| crystal | symmetry | system | method | magnetic moment [μ_B/atom] |
|---|---|---|---|---|
| Fe2CoPd | P4/mmm | under biaxial strain of -4.5% in the (001) plane | PBEsol | 1.8 |